{"formula": "interstitial H in a stack of monoclinic HfO2(001) between TiN(111) electrodes", "case": "0.9 Å from the electrode's outer plane at interface 1, 6.3×10¹³ per cm²", "xc": "LAK", "remark": "one site in one model; only its sign was checked against measurements", "shift of the electron barrier (positive if the effective work function rises) [eV]": -0.01}
{"formula": "Si on the Al site of an amorphous Al2O3 film stacked between Mo(110) electrodes", "case": "3.1 Å from the electrode's outer plane at interface 1, in the amorphous Al2O3, at a site bonded to 4 O, 8.9×10¹³ per cm²", "xc": "PBEsol", "remark": "one site in one model; only its sign was checked against measurements", "shift of the electron barrier (positive if the effective work function rises) [eV]": -0.29}
{"formula": "N on O's site in a stack of monoclinic HfO2(001) between Ti3AlC(001) electrodes", "case": "1.7 Å from the electrode's outer plane at interface 1, at a site bonded to 2 Hf + 1 Ti, 7.5×10¹³ per cm²", "xc": "PBEsol", "remark": "one site in one model; the defect moves or rebonds away from this site; the oxide holds a little charge at the Fermi level; only its sign was checked against measurements", "shift of the electron barrier (positive if the effective work function rises) [eV]": 0.10}
{"formula": "Si substituting for Hf in a stack of amorphous HfO2 sandwiched between TaN(001) electrodes", "case": "2.4 Å from the electrode's outer plane at interface 1, at a site bonded to 1 N + 6 O, 8.0×10¹³ per cm²", "xc": "HSE06", "remark": "one site in one model; includes a wider rearrangement of the stack; only its sign was checked against measurements", "shift of the electron barrier (positive if the effective work function rises) [eV]": -0.11}